Calculations on the ordered Zr2.5Ti0.5Zn2 (110) surface (P4/mmm, No. 123) (9.2 Å thick film) with PBEsol yield an electron work function of 4.05 eV.

With r²SCAN+SOC, we obtain for the Rh3BSn (100) surface (I4/mcm, No. 140) (11.4 Å thick film) an electron work function of 4.31 eV.

With PBEsol, we obtain for the FeCo4 (0001) surface (R-3m, No. 166) (4.0 Å thick film) an electron work function of 4.64 eV.

Calculations on the (111) surface of AuCu3-type YSn3 (Pm-3m) (10.7 Å film) with LDA yield an electron work function of 4.21 eV.